First-principles data

PBEsol predicts that Sc on Ru's site at the prismatic ⟨a⟩ edge dislocation in Ru [P63/mmc] (Burgers vector 1/3⟨11-20⟩, line along [0001], glide plane (1-100), one defect per 8.5 Å of line) has a shortest bond length of Sc at the dislocation core of 2.67 Å, a q_Löwdin(Sc) at the dislocation core of 0.36 e, a distance of the lowest-energy site from the dislocation core centre of 1.6 Å and a percentage excess in Voronoi volume at its preferred site in the pristine core of 21.2 %.